Y2Co6Al3B in P-6m2 (same cell size and shape as Y2Ir6Al3B) was studied in DFT (r2SCAN), where its calculated bandgap energy equals 0.0 eV.
Within B3PW91, CCl3F3Pb in C2/m is found to have a calculated bandgap energy of 4.2 eV.
Within DFT (PBEsol), ScMo2B6 in P6/mmm is found to have a calculated bandgap energy of 0.0 eV.
Within evGW0@r2SCAN, Bi6O8Se in R-3 is found to have a calculated bandgap energy of 2.8 eV.
TaZnCd2In3 in C2/m was studied in vdW-DF, where its calculated bandgap energy equals 0.0 eV.
Within MS1, CoNi2Cu2Al5 in P4mm is found to have a calculated bandgap energy of 0.0 eV.
Within DFT (LDA), Si2HCl5 in P21/c (+3.6% uniaxial strain along [001], other dimensions held) is found to have a calculated bandgap energy of 4.8 eV.
Within DFT (r2SCAN), Co4Fe3Ni in P-4m2 (under an applied pressure of 3 GPa) is found to have a calculated bandgap energy of 0.0 eV.
Within hybrid DFT (HSE06), ordered In0.5Sc0.5N in P-3m1 (same cell size and shape as GaScN2) is found to have a calculated bandgap energy of 2.8 eV.
CoPdAs in P4/nmm was studied in TASK, where its calculated bandgap energy equals 0.0 eV.
Within r2SCAN+D3(BJ), SnPt3S4Se4 in P3m1 (at 1 GPa) (remark: doubtful: the gap is so narrow that the bands may be crossed or inverted) is found to have a calculated bandgap energy of 0.0 eV.
TlSiP in R3m was studied in LDA (VWN), where its calculated bandgap energy equals 0.0 eV.
In the lab, unstrained YN (Fm-3m) shows a band gap of 1.5 eV. Within hybrid DFT (HSE06), rock-salt yttrium nitride in Fm-3m (ε = +1.5% along [001], all other strain components zero) is found to have a calculated bandgap energy of 1.1 eV.
Within HSEsol, Sn3Cl4Br2 in P-3m1 is found to have a calculated bandgap energy of 2.8 eV.
C4H8N2O2S in P-1 was studied in HISS+SOC, where its calculated bandgap energy equals 3.9 eV.
Within HISS, NbVNi4 in Pmmn is found to have a calculated bandgap energy of 0.0 eV.
BaSr2Hg4 in Immm (ε_biax = -4.5% in the (001) plane, all other strains zero) was studied in DFT (r2SCAN), where its calculated bandgap energy equals 0.0 eV.
Within LAK, Zr4MoN5 in R-3m is found to have a calculated bandgap energy of 0.0 eV.
GaSbO4 (gallium antimonate) in C2/m was studied in DFT (PBEsol), where its calculated bandgap energy equals 1.3 eV.
Within vdW-DF, Al2In2PAsSb2 in Amm2 is found to have a calculated bandgap energy of 0.0 eV.
MnBPb in P21/m (spins parallel) was studied in DFT (LDA), where its calculated bandgap energy equals 0.0 eV.
Ti3Co2Au3 in P-62m was studied in WC, where its calculated bandgap energy equals 0.0 eV.
Ta2Ir5RuGe4 in I4/mmm ((001)-plane biaxial strain: +2.4%) was studied in hybrid DFT (HSE06), where its calculated bandgap energy equals 0.0 eV.
ordered MgCo5As1.5P0.5 in C2 was studied in hybrid DFT (HSE06) (remark: doubtful: it relaxed to a cell whose proportions differ from the given one's by over 8%), where its calculated bandgap energy equals 0.0 eV.